rev-vdW-DF2 gives NMe3 adsorbed on TiN(111), with a full layer of O in the places of the next N (coverage 1.08 per nm², intact) (remark: an idealized termination; a bond of the surface opens) a d_min(N_ads-Ti_surf) of 2.14 Å.